First-principles data

crystal	space group	functional	average bond length from Zn to its 6 closest atoms [angstrom]	average bond length from Mg to its 6 closest atoms [angstrom]
Mg3ZnHg2O6	Pm, monoclinic	HSE06	2.144	2.123